| Formula | Theory | Specific resistance AR [fΩ m²] |
|---|---|---|
| Ir Σ19(331) GB + C (interstitial, site 1) | LDA (CP2K, on a learned potential's structure) | 0.802 |
| a (10-13) grain boundary in Ru with O in hole 1 and O for its tight atom | LDA (SIESTA, on a learned potential's structure, basis: double-ζ polarised, grid ry: 400, mesh ang: 28, reach ang: 12, transmission mesh ang: 130) | 0.616 |
| a Σ19(331) grain boundary in Ir with N in hole 1 | r2SCAN (our DFT code, on a learned potential's structure) | 0.742 |
| Mo Σ3(111) GB + V_Mo (tight site, 2× cell) | LDA (SIESTA, on a learned potential's structure, basis: double-ζ polarised, mesh ang: 28, reach ang: 12, transmission mesh ang: 130) | 0.775 |
| Rh Σ19(331) GB + O (interstitial, site 1) | r2SCAN (CP2K, on a learned potential's structure, mesh ang: 28, transmission mesh ang: 130) | 0.594 |
| Cu Σ5(310) GB with S substituted at its small-volume site and a vacancy at its large-volume site | LDA (CP2K, on a learned potential's structure) | 0.967 |
| Cu Σ5(100) twist GB with O substituted at the tight site | r2SCAN (CP2K, on a learned potential's structure, mesh ang: 28, transmission mesh ang: 130) | 0.49 |
| Mo Σ5(310) GB with O_i (site 3) + C_Mo (loose site) + O_Mo (tight site) | r2SCAN (our DFT code, on a learned potential's structure, cutoff ev: 600, lead ang: 28, mesh ang: 42, transmission mesh ang: 260) | 2.463 |
| Σ5(310) tilt boundary in molybdenum with carbon atoms occupying interstices 1 and 3 and a third replacing the compressed host atom | LDA (CP2K, on a learned potential's structure, mesh ang: 28, transmission mesh ang: 130) | 1.642 |
| Σ3(112) CSL boundary in Ir hosting fluorine in interstitial void no. 1 | r2SCAN (our DFT code, on a learned potential's structure) | 0.776 |
| Σ5(210) tilt GB of Cu | LDA (CP2K, unrelaxed, basis: double-ζ polarised, grid ry: 600, mesh ang: 28, reach ang: 12, transmission mesh ang: 130) | 0.139 |
| (10-12) GB in Ru modeled in a cell enlarged by a factor of 2 with C substituting for Ru at the site of large Voronoi volume | r2SCAN (CP2K, on a learned potential's structure, mesh ang: 28, transmission mesh ang: 130) | 0.721 |
| a (10-12) grain boundary in Ru with C in hole 1 and S for its roomy atom | r2SCAN (CP2K, on a learned potential's structure, mesh ang: 28, transmission mesh ang: 130) | 0.839 |
| Ru (11-22) grain boundary with S at interstitial site 1 and O at interstitial site 3 | r2SCAN (our DFT code, on a learned potential's structure, cutoff ev: 500, mesh ang: 28, transmission mesh ang: 130) | 0.832 |
| grain boundary on the (10-13) plane in Ru | LDA (CP2K, unrelaxed, basis: double-ζ polarised, mesh ang: 28, reach ang: 12, transmission mesh ang: 130) | 0.314 |
| Mo Σ3(111) with S_i at each of GB sites 1 and 3 | LDA (CP2K, on a learned potential's structure, grid ry: 600, mesh ang: 28, transmission mesh ang: 130) | 1.816 |
| (10-14) GB in Ru with interstitial O at site 1 and with C and S substituting for Ru at the expanded and compressed sites, respectively | r2SCAN (CP2K, on a learned potential's structure, mesh ang: 28, transmission mesh ang: 130) | 0.934 |
| Ru (10-12) GB with C_i (site 1) + O_Ru (loose site) | LDA (SIESTA, on a learned potential's structure, single-ζ) | 0.946 |
| S-segregated Σ5(310) boundary in Co (interstitial position 1) | r2SCAN (our DFT code, lead ang: 30, mesh ang: 32, transmission mesh ang: 130) | 1.227 |
| Σ11(332) grain boundary in W with B at interstitial site 2, O at interstitial site 3 and Si at the most open substitutional site | LDA (CP2K, on a learned potential's structure, grid ry: 600, mesh ang: 28, transmission mesh ang: 130) | 1.549 |
| a Σ11(113) grain boundary in Cu with C in hole 1, in a 3-fold cell | r2SCAN (CP2K, on a learned potential's structure, mesh ang: 28, transmission mesh ang: 130) | 0.445 |
| Cl-segregated Σ13(510) tungsten grain boundary (interstitial position 1) | LDA (SIESTA, on a learned potential's structure, basis: double-ζ polarised, mesh ang: 28, transmission mesh ang: 130) | 1.693 |
| Σ3(112) CSL boundary in Ir hosting oxygen in interstitial void no. 1 | r2SCAN (our DFT code, on a learned potential's structure) | 0.652 |
| a Σ5(310) grain boundary in Mo with O in hole 3 and O for its roomy atom and O for its tight atom | r2SCAN (CP2K, on a learned potential's structure, mesh ang: 28, transmission mesh ang: 130) | 2.011 |